Simulation summary

DFT (PBEsol) gives Zr15N16 (P-1) (compare: elements) a V_0 (PBEsol) of 12.07 Å³/atom and an energy of formation ΔE_f (GGA-PBEsol) of -1.882 eV/atom.

r2SCAN meta-GGA predicts that interstitial H in Ba2Mg3In5 (P-4m2) has a H binding energy (one added atom) of 0.04 eV, a volume change on inserting one H atom of 1.2 Å3 and a net cell magnetic moment change ΔM for one added H atom of 0.00 μ_B.

r2SCAN meta-GGA gives cubic Sc3TiO6 (Ia-3, No. 206) a mean linear thermal expansion coefficient at 300 K within the full quasi-harmonic approximation (r2SCAN) of 7.7 ppm/°C and an absolute ratio of negative- to positive-Grüneisen mode contributions to thermal expansion at 300 K, calculated with r²SCAN of 1 %.

r2SCAN+rVV10 predicts that tetragonal AgHg2GaTe4 (I-42m, No. 121) has a mean atomic volume of 32.5 Å³/atom.

r2SCAN meta-GGA predicts that KZn4Sb3O12 (R3) (remark: without LO-TO splitting) has a maximum zone-center phonon frequency (no LO-TO splitting) of 716 1/cm.

r2SCAN meta-GGA gives a (110) slab of monoclinic Ca8Mg8SiO4(AsO4)7F8 (C2, No. 5) a γ_surf of 1.03 J/m2.

r2SCAN meta-GGA gives NiSbTe (P213) a density of 8.02 g/cm3, an E_coh of 3.35 eV/atom and a total DOS at the Fermi energy of 0.47 per eV per atom.

DFT (PBEsol) gives hexagonal WB4 (P63/mmc, No. 194) a mean atomic volume of 8.2 Å³/atom.